Cs2HgBiF6 in Fm-3m was studied in DFT (PBEsol), where its ΔH<sub>f</sub> equals -2.25 eV per atom. Within DFT (PBE), B3 zirconium monocarbide is found to have a ΔH<sub>f</sub> of -0.31 eV per atom. Measurements on ZrC (cubic, NaCl-type, Fm-3m) find a formation enthalpy of -202.1 kJ/mol. Within DFT (PBE), tetragonal CdBi<sub>2</sub>O<sub>6</sub> in P4<sub>2</sub>/mnm, No. 136 (remark: doubtful) is found to have a ΔH<sub>f</sub> of -0.78 eV per atom. monoclinic Ag<sub>2</sub>GaAlO<sub>4</sub> in C2/m, No. 12 was studied in SevenNet-l3i5 (machine-learned potential), where its ΔH<sub>f</sub> equals -1.50 eV per atom.